DFT results

According to VASP (PBEsol, Makov-Payne), the C dopant in Al46In2N48 under an applied strain of +2% has a (+/−) CTL depth of 0.697 eV and an effective U of 0.360 eV.
At the HSE (32% exact exchange) with Kumagai-Oba charge correction level, the Se dopant in Al48N48 under an applied strain of +1.8% shows a (+/−) CTL depth of 0.277 eV and a photoionisation energy of 1.19 eV.
At the DFT code (r²SCAN, Freysoldt) level, germanium in Al40Ga6In2N48 shows a (+/−) CTL depth of 0.111 eV, an effective U of -0.122 eV and a photoionisation energy of 1.71 eV.
According to VASP (PBEsol, Makov-Payne), germanium in Al36Ga12N48 has a (+/−) CTL depth of -0.111 eV and an effective U of 0.322 eV.
At the VASP (PBEsol, Makov-Payne) level, the Sn dopant in Al18Ga28In2N48 under an applied strain of −2% shows a (+/−) CTL depth of -0.440 eV, an effective U of 0.954 eV and a photoionisation energy of 0.886 eV.
According to VASP (PBEsol, Makov-Payne), the Ge dopant in Al18Ga30N48 under an applied strain of +1% has a (+/−) CTL depth of -0.835 eV and a photoionisation energy of 0.495 eV.
At the VASP (PBEsol, Makov-Payne) level, oxygen in Al42Ga5In1N48 shows a (+/−) CTL depth of -0.219 eV and a photoionisation energy of 0.804 eV.
At the VASP (PBEsol, Makov-Payne) level, carbon in Al42In6N48 shows a (+/−) CTL depth of 0.531 eV and an effective U of 0.943 eV.
At the HSE (32% exact exchange) with Kumagai-Oba charge correction level, C in Al15Ga33N48 at +2% strain shows a (+/−) CTL depth of 0.318 eV and an effective U of 0.921 eV.
According to VASP (PBEsol, Makov-Payne), oxygen in Al26Ga22N48 has a (+/−) CTL depth of -0.273 eV and an effective U of 0.633 eV.
According to HSE (32% exact exchange) with Kumagai-Oba charge correction, the O dopant in Al12Ga36N48 under an applied strain of +1% has a (+/−) CTL depth of -0.244 eV and an effective U of 0.561 eV.
At the VASP (PBEsol, Makov-Payne) level, the Sn dopant in Al28Ga18In2N48 under an applied strain of +2% shows a (+/−) CTL depth of -0.379 eV, an effective U of 0.842 eV and a photoionisation energy of 0.738 eV.
At the HSE (32% exact exchange) with Kumagai-Oba charge correction level, C in Al14Ga31In3N48 at −0.95% strain shows a (+/−) CTL depth of 0.340 eV, an effective U of 0.397 eV and a photoionisation energy of 1.20 eV.
At the VASP (PBEsol, Makov-Payne) level, the Sn dopant in Al36Ga10B2N48 under an applied strain of −1.5% shows a (+/−) CTL depth of 0.124 eV, an effective U of 0.0930 eV and a photoionisation energy of 1.09 eV.
According to VASP (PBEsol, Makov-Payne), selenium in Al31Ga17N48 has a (+/−) CTL depth of -0.465 eV, an effective U of 1.02 eV and a photoionisation energy of 0.216 eV.
At the HSE (32% exact exchange) with Kumagai-Oba charge correction level, the Se dopant in Al32Ga16N48 under an applied strain of +1.3% shows a (+/−) CTL depth of -0.0470 eV, an effective U of 0.189 eV and a photoionisation energy of 0.870 eV.
At the DFT code (r²SCAN, Freysoldt) level, sulfur in Al45Ga3N48 shows a (+/−) CTL depth of -0.167 eV and an effective U of 0.536 eV.
At the HSE (32% exact exchange) with Kumagai-Oba charge correction level, the C dopant in Al45In3N48 under an applied strain of +2% shows a (+/−) CTL depth of 1.67 eV and an effective U of 1.23 eV.
According to our DFT code (r²SCAN, Freysoldt), sulfur in Al43In5N48 has a (+/−) CTL depth of -0.188 eV and a photoionisation energy of 0.762 eV.
According to VASP (PBEsol, Makov-Payne), tin in Al28Ga20N48 has a (+/−) CTL depth of -0.159 eV, an effective U of 0.409 eV and a photoionisation energy of 1.09 eV.
At the DFT code (r²SCAN, Freysoldt) level, tin in Al30Ga16B2N48 shows a (+/−) CTL depth of -0.141 eV, an effective U of 0.385 eV and a photoionisation energy of 1.30 eV.
According to VASP (PBEsol, Makov-Payne), the Sn dopant in Al26Ga20B2N48 under an applied strain of −1% has a (+/−) CTL depth of -0.289 eV and a photoionisation energy of 0.660 eV.
According to VASP (PBEsol, Makov-Payne), the Sn dopant in Al22Ga26N48 under an applied strain of −1% has a (+/−) CTL depth of -0.271 eV, an effective U of 0.625 eV and a photoionisation energy of 0.950 eV.
At the HSE (32% exact exchange) with Kumagai-Oba charge correction level, tin in Al24Ga24N48 shows a (+/−) CTL depth of 0.251 eV, an effective U of -0.148 eV and a photoionisation energy of 1.70 eV.